{"formula": "Cu4Al3", "sg": "C2/m", "case": "+1% biaxial strain in the (001) plane", "xc": "r²SCAN", "volume [Å³ per atom]": 12.9}
{"formula": "VMn₂BiO₇", "sg": "Cm", "case": "-2% equibiaxial strain in (001)", "xc": "LAK", "remark": "doubtful", "hole mass (harmonic mean over directions) [m_e]": 1.155}
{"formula": "Sn3SiGe4", "sg": "P3m1", "xc": "GGA-PBE", "lattice constant a [Å]": 4.277, "lattice constant c [Å]": 14.08, "density [g/cm³]": 5.024, "mean distance to the nearest neighbour [Å]": 2.586, "shortest distance from Sn to its first shell of neighbours [Å]": 2.616, "longest distance from Sn to its first shell of neighbours [Å]": 2.711}
{"formula": "cubic perovskite SnPbO₃", "case": "uniaxial strain ∥ [001]: +2%, transverse dimensions constant", "xc": "vdW-DF-C09", "remark": "doubtful", "hole mass (harmonic mean over directions) [m_e]": 1.553}
{"formula": "TaNb₂VO₈", "sg": "P2/m", "case": "-1.5% equibiaxial strain in (100)", "xc": "GGA-PBE", "remark": "doubtful", "lattice constant a [Å]": 4.920, "lattice constant b [Å]": 2.952, "shortest distance from Nb to its first shell of neighbours [Å]": 1.902, "longest distance from Nb to its first shell of neighbours [Å]": 2.195, "strain normal to the (100) plane [%]": 1.725}
{"formula": "PbLi₂GeS₄", "sg": "I4̄", "case": "(001)-plane biaxial strain: -3%, cell clamped out of plane", "xc": "GGA-PBEsol", "hole mass (harmonic mean over directions) [m_e]": 0.912, "mean in-plane stress, positive in tension [GPa]": -2.429}
{"formula": "In3Ga2AlP6", "sg": "P3m1", "case": "-1.2% biaxial strain in the (0001) plane", "xc": "GGA-PBEsol", "computed smallest direct gap [eV]": 0.791}
{"formula": "SnGe₇Si₂", "sg": "R3m", "xc": "GGA-PBE", "remark": "doubtful", "density of states within about 0.2 eV of the Fermi level [states/eV per atom]": 0.045}